According to r2SCAN+rVV10, trigonal TiSe2 (0001) deposited on tetragonal TeO2 (101) has a shortest distance across the interface of 3.17 Å and a dipole potential step across the interface of 0.01 eV.
According to r2SCAN+rVV10, tetragonal Sn (101) deposited on antiperovskite K3AuO (110) has a shortest distance across the interface of 2.04 Å and a dipole potential step across the interface of 3.46 eV.
At the r2SCAN+rVV10 level, cubic LaPb3 (100) deposited on tetragonal Ba2HfS4 (001) shows a shortest distance across the interface of 2.78 Å and a dipole potential step across the interface of 0.77 eV.
According to r2SCAN+rVV10, tetragonal Ta2Si (101) deposited on orthorhombic InSbS3 (001) has a shortest distance across the interface of 2.40 Å and a dipole potential step across the interface of -0.62 eV.